Simulation summary

Calculations on monoclinic Y6RuSe5 (C2/m) with time-dependent r2SCAN yield a main EELS peak energy (TDDFT) of 16.9 eV.

With time-dependent r2SCAN, we obtain for MnSc4S7 (Cm) a main EELS peak energy (TDDFT) of 20.7 eV.

Calculations on SnSi (F-43m) with time-dependent r2SCAN yield a main EELS peak energy (TDDFT) of 14.6 eV.

With time-dependent r2SCAN, we obtain for orthorhombic CrMnB3 (Cmcm) a main EELS peak energy (TDDFT) of 25.2 eV.

Calculations on Zr2CN (R-3m) with time-dependent r2SCAN yield a main EELS peak energy (TDDFT) of 21.7 eV.

Calculations on beta-MnS with time-dependent r2SCAN yield a main EELS peak energy (TDDFT) of 18.9 eV.

Calculations on tetragonal Sr2IrO4 (I4/mmm) with time-dependent r2SCAN yield a main EELS peak energy (TDDFT) of 32.2 eV.

With time-dependent r2SCAN, we obtain for tetragonal SmFe4Al8 (I4/mmm) a main EELS peak energy (TDDFT) of 17.2 eV.

Calculations on tetragonal MgPt5P (P4/mmm) with time-dependent LDA yield a main EELS peak energy (TDDFT) of 27.6 eV.

Calculations on U2Ru3P (R-3m) with time-dependent r2SCAN yield a main EELS peak energy (TDDFT) of 30.7 eV.

Calculations on tetragonal Mg3ZrIr4 (P4/mmm) with time-dependent r2SCAN yield a main EELS peak energy (TDDFT) of 22.8 eV.

Calculations on monoclinic NaMg2Al6VSi6O19(BO3)3(OH)3 (Cm) with time-dependent r2SCAN yield a main EELS peak energy (TDDFT) of 25.0 eV.

With time-dependent r2SCAN, we obtain for NbV2P (Cmcm) a main EELS peak energy (TDDFT) of 22.3 eV.

With time-dependent r2SCAN, we obtain for Ni2In-type MnNiGe a main EELS peak energy (TDDFT) of 20.5 eV.